DFT results

ωB97X-D3(BJ) predicts that an intermediate species in the vapor-phase ligand exchange of RhCl(CO)<sub>2</sub> with Ga(CH<sub>3</sub>)<sub>3</sub> producing Rh(CH<sub>3</sub>)(CO)<sub>2</sub> and Ga(CH<sub>3</sub>)<sub>2</sub>Cl (singlet, with both the old and the new bonds) has a Ga-Cl distance (bond that the reaction forms) of 2.37 Å and a Ga-Cl Mayer bond order (bond that the reaction forms) of 0.50.